{"compound": "Mg3La3PdAu2", "space_group": "P-62m", "system": "(10-10) surface, 20.1 Å film", "method": "HSE06", "density of states within about 0.2 eV of the Fermi level [states/eV per atom]": 0.716}
{"compound": "Co(0001) surface", "space_group": "P6/mmm", "system": "film thickness 8.8 Å", "method": "r2SCAN", "density of states within about 0.2 eV of the Fermi level [states/eV per atom]": 0.781, "spin polarisation near the Fermi level [%]": -67.83, "largest spin moment on one atom [μB]": 2.026, "orbital moment of the most magnetic element [μB]": 0.073}
{"compound": "Co2Pd3Ni2(11-20) surface", "space_group": "R3m", "system": "film thickness 3.9 Å", "method": "r2SCAN", "density of states within about 0.2 eV of the Fermi level [states/eV per atom]": 0.805, "spin polarisation near the Fermi level [%]": -65.64, "largest spin moment on one atom [μB]": 2.247}
{"compound": "Pt7Au2(10-10) surface", "space_group": "P-31m", "system": "film thickness 8.4 Å", "method": "r2SCAN", "density of states within about 0.2 eV of the Fermi level [states/eV per atom]": 1.437}
{"compound": "LaAg2Al2(1 0 0) surface", "space_group": "P4/nmm", "system": "film thickness 11.0 Å", "method": "GAM", "density of states within about 0.2 eV of the Fermi level [states/eV per atom]": 0.777}
{"compound": "Ta2Nb2CN3(11-20) surface", "space_group": "P-3m1", "system": "film thickness 4.6 Å", "method": "TASK", "density of states within about 0.2 eV of the Fermi level [states/eV per atom]": 0.409}
{"compound": "CrIr3(0 0 1) surface", "space_group": "Pmmn", "system": "film thickness 9.3 Å", "method": "PBEsol", "density of states within about 0.2 eV of the Fermi level [states/eV per atom]": 1.384}
{"compound": "Ru3Ir3Co(11-20) surface", "space_group": "R3m", "system": "film thickness 6.7 Å", "method": "r2SCAN", "remark": "doubtful", "density of states within about 0.2 eV of the Fermi level [states/eV per atom]": 1.073, "spin polarisation near the Fermi level [%]": -9.90, "largest spin moment on one atom [μB]": 2.138}
{"compound": "MnPt2Cu6", "space_group": "C2/m", "method": "LDA", "remark": "not the ground state", "density of states within about 0.2 eV of the Fermi level [states/eV per atom]": 0.372, "spin polarisation near the Fermi level [%]": -5.00, "largest spin moment on one atom [μB]": 3.453}
{"compound": "TaIrSi(0 0 1) surface", "space_group": "Pnma", "system": "film thickness 3.6 Å", "method": "r2SCAN", "density of states within about 0.2 eV of the Fermi level [states/eV per atom]": 0.954}
{"compound": "Ta2W2Mo(10-11) surface", "space_group": "R-3m", "system": "film thickness 11.3 Å", "method": "OFR2", "density of states within about 0.2 eV of the Fermi level [states/eV per atom]": 0.826}
{"compound": "Ti3IrCo2(10-10) surface", "space_group": "P-3m1", "system": "film thickness 7.3 Å", "method": "r2SCAN", "remark": "doubtful", "density of states within about 0.2 eV of the Fermi level [states/eV per atom]": 0.682, "spin polarisation near the Fermi level [%]": 14.61, "largest spin moment on one atom [μB]": 1.556}
{"compound": "BaPt2AsSb(0 1 0) surface", "space_group": "P2_1/m", "system": "film thickness 4.6 Å", "method": "WC", "remark": "doubtful", "density of states within about 0.2 eV of the Fermi level [states/eV per atom]": 0.526}
{"compound": "TaRu2Ge", "system": "slab cut parallel to the (100) plane, film thickness ~8 Å, plane indexed on the ordered lattice, Cu replacing the outermost Ru atoms", "method": "r2SCAN", "density of states within about 0.2 eV of the Fermi level [states/eV per atom]": 0.561}
{"compound": "orthorhombic PtGe", "method": "r2SCAN", "density of states within about 0.2 eV of the Fermi level [states/eV per atom]": 0.234}
{"compound": "Sr4Ca3", "system": "(110) film, about 10 Å thick ({110} on the underlying cubic axes), with Ba for the outermost Ca", "method": "HSE06", "density of states within about 0.2 eV of the Fermi level [states/eV per atom]": 1.157}
{"compound": "PtIn2", "system": "slab cut parallel to the (101) plane, approximately 11 Å thick", "method": "PBEsol", "remark": "doubtful", "density of states within about 0.2 eV of the Fermi level [states/eV per atom]": 0.456}
{"compound": "Hf3C2N", "space_group": "P-3m1", "method": "vdW-DF3-opt2", "density of states within about 0.2 eV of the Fermi level [states/eV per atom]": 0.160}
{"compound": "MgYPt2", "system": "slab cut parallel to the (110) plane, ca. 7 Å thick, outermost magnesium exchanged for indium", "method": "HSE06", "density of states within about 0.2 eV of the Fermi level [states/eV per atom]": 0.270}
{"compound": "WPt12(0 0 1) surface", "space_group": "Im-3", "system": "film thickness 3.7 Å", "method": "GAM", "density of states within about 0.2 eV of the Fermi level [states/eV per atom]": 1.716}
{"compound": "Pt5Ni4Cu", "space_group": "P4/mmm", "method": "PBEsol", "density of states within about 0.2 eV of the Fermi level [states/eV per atom]": 1.370, "spin polarisation near the Fermi level [%]": -40.97, "shear modulus (Hill average) [GPa]": 97.40, "Young's modulus (Hill average) [GPa]": 258.0, "elastic constant C11 [GPa]": 405.2, "elastic constant C12 [GPa]": 156.0}
{"compound": "Ba2Cu3Se2O2", "space_group": "I4/mmm", "system": "(100) surface, 6.0 Å film", "method": "vdW-DF2", "remark": "doubtful", "density of states within about 0.2 eV of the Fermi level [states/eV per atom]": 0.284}
{"compound": "YCoSb2(1 0 0) surface", "space_group": "P4/nmm", "system": "film thickness 8.5 Å", "method": "LDA", "density of states within about 0.2 eV of the Fermi level [states/eV per atom]": 0.703, "spin polarisation near the Fermi level [%]": -9.39, "largest spin moment on one atom [μB]": 0.568}
{"compound": "TiNiCuAl", "system": "(110) film, about 8 Å thick, with Pt for the outermost Al", "method": "HSE06", "density of states within about 0.2 eV of the Fermi level [states/eV per atom]": 0.456}